First-principles data

- NiIrCl5 (C2/m, monoclinic): r2SCAN+U+rVV10 ρ_calc 4.79 g/cc, formation energy with respect to competing phases 1 meV/atom
- BaBiCuF7 (P-1): DFT-r2SCAN (remark: the magnetic order is undecided) site magnetic moment (max.) 0.77 Bohr magnetons, saturation magnetic polarisation Js 0.08 T, energy of the lowest non-ferromagnetic order relative to the ferromagnetic state 0.0 meV per magnetic atom
- CsMn4AsS3 (Cmcm): DFT-HSE06 site magnetic moment (max.) 4.20 Bohr magnetons, energy of the lowest non-ferromagnetic order relative to the ferromagnetic state -309 meV per magnetic atom
- AlTaO4 (I41/a, tetragonal): DFT-PBEsol bulk elastic modulus 255 GPa
- Ta2MoFe6 (R-3m, rhombohedral): DFT-PBEsol (remark: the magnetic order is undecided) site magnetic moment (max.) 1.43 Bohr magnetons, saturation magnetic polarisation Js 0.16 T, absolute DOS spin polarization at EF 7 %
- PbAlF7 (Imma, orthorhombic): DFT-r2SCAN ρ_calc 4.48 g/cc, formation energy with respect to competing phases 42 meV/atom, cohesive energy (E_coh) 4.22 eV/atom
- CuFeSc2O5 (Pmma, orthorhombic): r2SCAN+U ρ_calc 4.46 g/cc, formation energy with respect to competing phases 146 meV/atom
- rock salt CrS: DFT-HSE06 calculated E_gap 0.00 eV
- Cr2CoGa (P2/m): DFT-r2SCAN site magnetic moment (max.) 3.11 Bohr magnetons, saturation magnetic polarisation Js 0.09 T, absolute DOS spin polarization at EF 17 % [lab value: Cr2CoGa (phase not stated): saturation magnetisation 0.0528 T (possibly incomplete atomic order)]
- SbAs (R-3m, rhombohedral): r2SCAN+rVV10 bulk elastic modulus 44 GPa
- Cu(C10H10N4)(NO3)2 (P-1, triclinic): DFT-HSE06 calculated E_gap 3.69 eV
- Y2FeS4 (Pnma): r2SCAN+rVV10 atomic volume 20.7 Å3/atom
- perovskite CaMnO3 (Pnma, orthorhombic): r2SCAN with spin-orbit coupling net canted moment per magnetic ion 0.075 Bohr magnetons, canting angle of the magnetic moments 1.50 degrees
- AlWO4 (P-1): DFT-r2SCAN ρ_calc 7.75 g/cc, formation energy with respect to competing phases 51 meV/atom, cohesive energy (E_coh) 6.47 eV/atom [lab value: AlWO4 (C2/m): density 7.69 g/cm³ (single crystal)]
- KZn2Po2 (P21/c, monoclinic): DFT-r2SCAN formation energy -0.53 eV/atom
- trirutile Bi2MgO6: r2SCAN+rVV10 atomic volume 12.6 Å3/atom